Calculated properties

r²SCAN predicts that bulk diffusion of Hf in Ir (remark: this method missed its lab check) has an energy penalty for substitutional occupancy by Hf relative to its most stable state there of 0.00 eV and a relative energy of the substitutional Hf–vacancy pair on Ir sites, referenced to the most stable Hf state there of 1.50 eV.